Computed values

At the GGA-PBEsol level, Al₂Ga₂SiO₈ [C2/m, no. 12] shows an average high-frequency dielectric constant of 3.430 and a directionally averaged long-wavelength refractive index of 1.852. At the TASK level, Ba₂PtSe [R-3m, no. 166] shows a direction-averaged hole mass m_h (harmonic mean) of 0.628 m0. According to r²SCAN, MgPbZnSnTe₄ [P2/m, no. 10] (same cell size and shape as MgPbCdSnTe₄) has an average nearest-neighbor distance of 3.053 Å and a ⟨d⟩ from the Zn site to its 6 NNs of 2.976 Å. According to optB88-vdW, SrCaGe₂Se₄ [P2/m, no. 10] (-2.4% (001) biaxial strain) has a computed bandgap of 1.49 eV. At the OFR2 level, ScTaB₄ [P6/mmm, no. 191] (same cell size and shape as ScVB₄) shows a density of electronic states g(E) within roughly 0.2 eV on either side of the Fermi level of 0.142 states/eV per atom. At the GLLB-SC level, BeCd₃Se₂Te₂ [Cmm2, no. 35] shows an electron effective mass of 0.13 m0. According to LDA, Li₂TlGaTe₄ [I-4, no. 82] has a direction-averaged hole mass m_h (harmonic mean) of 0.342 m0. According to LDA, Ga3Al2N4P [Cm] (remark: doubtful: it includes the strain energy of another functional's geometry) has an E_f of -0.96 eV/atom.